Calculated properties

* V3MoRu12 (Imm2): HSE06 (remark: doubtful: it includes the strain energy of another functional's geometry) mixing energy relative to VRu3 and MoRu3 in the P63/mmc structure 0.317 meV atom⁻¹